DFT results

We ran ωB97M-V//ωB97X-D3(BJ) on the gas-phase EI fragmentation pathway WF5(NCO) + e⁻ → [WF5]⁺ + NCO + 2e⁻ (remark: not checked against measurements) and found that its 0 K thermochemical threshold energy is 12.73 eV.
When the gas-phase dissociative electron attachment e⁻ + CH2=CMeCOOMe → CH3C(CH2)CO2 + CH3⁻ (parent molecule: methyl methacrylate) is calculated with CCSD(T)//ωB97X-D3(BJ) (remark: not checked against measurements), the 0 K thermochemical threshold energy is 3.67 eV.